| crystal | space group | functional | result | measured |
|---|---|---|---|---|
| Ge1 In4 Se4 | No. 205 | r2SCAN+rVV10 shifted to the HSE06 gap | refractive index at long wavelengths 2.96; electronic permittivity 8.74; refractive index at 589 nm 3.37; onset of direct absorption at 1 per μm 1.56 eV; calculated onset above band gap 0.03 eV; onset of direct absorption at 10 per μm 2.69 eV | - |
| In2 Se2 Te2 Zn1 | No. 5 | r2SCAN+rVV10 shifted to the HSE06 gap | refractive index at long wavelengths 2.79; electronic permittivity 7.81; refractive index at 589 nm 3.22; birefringence at long wavelengths 0.142; birefringence at 589 nm 0.198; onset of direct absorption at 1 per μm 1.72 eV | - |
| Am3 Nb1 O6 | No. 14 | r2SCAN shifted to the HSE06 gap | refractive index at long wavelengths 3.26; electronic permittivity 10.6; refractive index at 589 nm 3.04; birefringence at long wavelengths 0.769; birefringence at 589 nm 0.615; onset of direct absorption at 1 per μm 1.06 eV | - |
| Ag2 Ce1 Cs2 Se4 | No. 12 | r2SCAN+rVV10 shifted to the HSE06 gap | refractive index at long wavelengths 2.51; electronic permittivity 6.29; refractive index at 589 nm 2.70; birefringence at long wavelengths 0.341; birefringence at 589 nm 0.438; onset of direct absorption at 1 per μm 1.49 eV | - |
| As1 Na2 O4 Rb1 | No. 121 | r2SCAN shifted to the HSE06 gap | refractive index at long wavelengths 1.59; electronic permittivity 2.53; refractive index at 589 nm 1.61; birefringence at long wavelengths 0.004; birefringence at 589 nm 0.005; Abbe number 53 | - |
| Br3 Fe1 Rb1 | No. 15 | r2SCAN+U+rVV10 shifted to the HSE06 gap | refractive index at long wavelengths 1.85; electronic permittivity 3.43; refractive index at 589 nm 1.90; birefringence at long wavelengths 0.039; birefringence at 589 nm 0.048; Abbe number 26 | - |
| Cd2 Cu1 O6 Te1 | No. 12 | r2SCAN shifted to the HSE06 gap | refractive index at long wavelengths 2.10; electronic permittivity 4.43; refractive index at 589 nm 2.20; birefringence at long wavelengths 0.141; birefringence at 589 nm 0.223; onset of direct absorption at 1 per μm 2.90 eV | - |
| Bi4 O11 V2 | No. 8 | r2SCAN shifted to the HSE06 gap | refractive index at long wavelengths 2.25; electronic permittivity 5.04; refractive index at 589 nm 2.33; birefringence at long wavelengths 0.012; birefringence at 589 nm 0.014; Abbe number 20 | Bi2VO5.5 (alloy): refractive index 2.4 (film, at 532 nm) |